Computed values

Task: estimate the r2SCAN meta-GGA result for Ag3SbBr2F6 in C2/m.
Answer: size of the Br NMR quadrupolar coupling CQ 115 MHz and highest ν_NQR(Br) 62.0 MHz

Q: What does r²SCAN+rVV10 give for La2CoSb4 in P-4m2?
A: The La 5d PDOS per atom integrated over occupied states is 2.2, the La 4f PDOS per atom integrated over occupied states is 0.2, the occupied La 4f band center relative to the Fermi level is -1.51 eV, the Co 3d PDOS per atom integrated over occupied states is 7.8, the occupied Co 3d band center relative to the Fermi level is -2.53 eV and the Sb 5s PDOS per atom integrated over occupied states is 1.6.

Task: estimate the r2SCAN meta-GGA result for CsCl-type nickel monosilicide.
Answer: Re(ε) at 633 nm -16 and dielectric loss factor ε″ at 633 nm wavelength 21

Q: What does r2SCAN meta-GGA give for La3Pd in Cmcm?
A: The enthalpy of formation is -0.42 eV per atom.